## amorphous SiO2 with 4.1 OH per nm², Sn atom (in a molecule with no bond to the surface; bonded to 4 N) of intact adsorbed Sn(NMe2)4, coverage 0.69 per nm²
r2SCAN+rVV10 results
remark: one small patch, and a learned potential made the glass; the surface is metastable, as it has a lower form; at best metastable, as a reacted form is lower
shortest bond length Sn-N: 2.01 Å
longest bond length Sn-N: 2.10 Å
height above the adsorbate-free surface's top heavy atom: 2.0 Å